Simulation summary

LAK on r2SCAN geometries run on amorphous InGaZnO4, O atom (bonded to 2 In and 1 Ga; 2.88 Å from the defect) at an O vacancy holding one H (charge -1; as H on metal; the missing O was bonded to 3 In and 1 Ga; nearest metals In at 1.6 Å, In at 1.8 Å, In at 2.2 Å, Zn at 3.5 Å and Ga at 3.6 Å) (remark: such values missed their lab check; a learned potential made the glass; metals trap two of the electrons, and in HSE06 such forms are almost never as stable as charge +1) finished: C_Q(¹⁷O) = 3.65 MHz